- hydroxylated h-La$_{2}$O$_{3}$(0001) with 10.0 OH/nm², reaction O-H* + TiCl4 → O-TiCl3* + HCl (first ligand exchange), cell cross-section 1.20 nm² parallel to the surface: RPBE//r2SCAN+rVV10 (remark: r2SCAN+rVV10 missed its lab check on barriers; other bonds change too; the products lie above the transition state; the saddle covers only part of the step) activation barrier relative to the adsorbed state 0.25 eV
- amorphous In-Ga oxide (In:Ga = 1:5), O atom (bonded to 3 Ga; 2.83 Å from the defect) at interstitial H (charge -1; as H on metal; nearest metals Ga at 1.5 Å, Ga at 3.0 Å, Ga at 3.0 Å, Ga at 3.2 Å and Ga at 3.3 Å): HSE06 on r2SCAN geometries (remark: such values missed their lab check; a learned potential made the glass; usually not the lowest form at this charge) oxygen-17 quadrupolar coupling C_Q 3.52 MHz
- α-cristobalite SiO2(101) with 4.9 single silanols per nm², band of the O-C stretch of CH3 bonded to O (mixed with the Hf-O stretch of O bonded to C and Hf; the highest in wavenumber of 3 such; one mode per cell) at the reacting site before the step O-Hf(OMe)3* + H2S → O-Hf(OMe)2(SH)* + MeOH (earlier: Hf(OMe)4 monomer binds at O-H and loses OMe as MeOH), 1.6 nm² cell: r2SCAN+rVV10 (remark: such values missed their lab check in r2SCAN+rVV10) ω$_{harm}$ 1207 cm-1, harmonic wavenumber ν̃ of the deuterated analogue (D instead of H) 1204 cm-1
- orthorhombic HfO$_{2}$ (space group Pbca, antipolar), in-plane cell vectors of the polar phase's (101) plane scaled by +3% biaxial strain, own orientation of lowest energy: HSE06 on r2SCAN+rVV10 geometries (remark: not checked against measurements) energy relative to the polar orthorhombic Pca2_1 film 3.6 meV per formula unit
- anatase TiO$_{2}$, Mn-on-Ti substitution, total magnetic moment 3 μB for q = 0 and 4 μB for q = -1: r2SCAN configuration-coordinate difference ΔQ between the q = 0 and q = -1 equilibrium geometries 1.41 amu^½ Å, max. atomic displacement, 0/-1 0.11 Å
- SiO$_{2}$ on Si$_{0.5}$Ge$_{0.5}$(001) biaxially strained to the Si lattice constant, Si atom (bonded to 2 Si at 2.31 to 2.34 Å and 1 Ge at 2.44 Å; 0.0 Å from the defect's centre; 0.7 Å into the Si0.5Ge0.5 from the interface) at a Si dangling bond (backed by two Si and one Ge, a centre of the Pb family) (charge -1; 0.7 Å into the Si0.5Ge0.5 from the interface) in a stack: HSE06 (remark: one small model of the interface; the alloy is an ordered stand-in) net charge on Si from ground-state IAO population analysis -0.28 e
- a-HfAl$_{2}$O$_{5}$, reaction Hf-O + NH3 → Hf-NH2 + H-O of one molecule with one Hf-O bond, site selected for a low-lying product state, Hf–O distance 1.96 Å, first shell of 6 O for the attacked Hf and 2 Hf for the leaving O, Hf–O–Hf = 139°: rev-vdW-DF2 on r2SCAN+rVV10 geometries (remark: barely checked against measurements; a learned potential made the glass; other bonds change too; probably about 0.2 eV too low, to judge by coupled cluster on molecules; the search is unsure in glasses with a metal; includes the molecule's move from another atom, where it may react more easily; leaves out any barrier to the bond's final parting) reaction barrier measured from the molecule's most stable state beside the bond 1.03 eV
- ideal NiAl crystal with the CsCl structure, ideal tension perpendicular to (112), 0 K, in-plane lattice held, zero shear strain, minimum-size cell with no slip freedom: r2SCAN mean transverse (lateral) stress at maximum normal stress, positive in tension 14.9 GPa
- amorphous mixed oxide of indium, gallium and zinc in the atomic proportions 2:1:3, Ga atom (with a share of the trapped electrons; neighbours O at 1.83, 1.94 and 1.98 Å; nearest metal In at 2.70 Å; 3.02 Å from the defect) at an O vacancy holding one H (charge -1; as H on metal; the missing O was bonded to 2 In, 1 Ga and 1 Zn; nearest metals In at 2.0 Å, In at 2.2 Å, Zn at 2.5 Å, Ga at 3.0 Å and Zn at 3.1 Å): HSE06 ΔSCF on r2SCAN geometries (remark: not checked against measurements; a learned potential made the glass; metals trap two of the electrons, and in HSE06 such forms are almost never as stable as charge +1; without the cell's charged background, about 0.2 eV higher per unit of positive charge) core-electron binding energy shift ΔCEBE of Ga 2p from the Ga mean in the defect-free film -0.43 eV
- diamond (C), substitutional Co impurity, q = -2, S = 3/2, without phonon–carrier scattering, n$_{def}$ = 1×10²⁰ cm⁻³: r2SCAN + T-matrix and Boltzmann transport (remark: this method missed its lab check on dopants that give free carriers; leaves out scattering by the defect's spin or reorientation) average phonon-defect scattering rate at 4 THz due to force-constant changes only 0.20 ns⁻¹, average phonon-defect scattering rate at 6 THz due to force-constant changes only 1.0 ns⁻¹, average phonon-defect scattering rate at 8 THz due to force-constant changes only 3.6 ns⁻¹, average phonon-defect scattering rate at 12 THz due to force-constant changes only 33 ns⁻¹, average phonon-defect scattering rate at 16 THz due to force-constant changes only 210 ns⁻¹, average phonon-defect scattering rate at 24 THz due to force-constant changes only 100 ns⁻¹
- amorphous Ga2O3, O atom (bonded to 3 Ga at 1.84 to 1.97 Å), defect-free, quenched sample 6: r2SCAN with semicore states (remark: such values missed their lab check; a learned potential made the glass) oxygen-17 quadrupolar coupling C_Q 7.17 MHz
- gaseous Ni(allyl)(hfac)⁻, doublet, anion of: (allyl)(hexafluoroacetylacetonato)nickel: ωB97M-V//ωB97X-D3(BJ) electronic energy of the quartet relative to the doublet 0.45 eV